An In atom (bonded to 5 O; 3.93 Å from the defect) at an O vacancy (charge 0; the missing O was bonded to 1 In and 2 Ga; nearest metals In at 1.4 Å, Ga at 1.8 Å, Ga at 2.3 Å, In at 3.5 Å and In at 3.5 Å) in amorphous phase of In-Ga-Zn-O with 3:1:1 cation stoichiometry was studied in HSE06 on r²SCAN geometries (remark: such values missed their lab check, which had only other elements; a learned potential made the glass; it may ionize in a larger cell), where its quadrupole coupling constant C_Q of ¹¹⁵In equals 71 MHz. Within r²SCAN+rVV10, the reaction AlMe3 → AlMe2* + Me* (dissociative adsorption) on clean cobalt (0001) surface (0.84 nm² surface cell) (remark: other bonds change too) is found to have a d(Al–C) at the TS (bond cleaved) of 2.15 angstrom and a minimum possible magnitude of the imaginary frequency at the saddle point of 50 cm⁻¹. the silylation channel of the gas-phase W(CH3)6 + Si2H6 reaction leading to W(SiH3)(CH3)5 + SiH3CH3 was studied in r²SCAN-D4//ωB97X-D3(BJ) (remark: not checked against measurements; part of the path wasn't followed, so the barrier may be higher), where its enthalpy barrier at 298 K for the singlet channel relative to the free reactants equals 139.2 kJ/mol. A Ga atom (bonded to 4 O at 1.84 to 1.89 Å) in amorphous gallium-zinc oxide (1:1 Ga:Zn) (pristine, quenched model 6) was studied in r²SCAN with semicore states (remark: such values missed their lab check; a learned potential made the glass; the sign means little, as η is near 1), where its ⁷¹Ga QCC (C_Q) equals 13.6 MHz.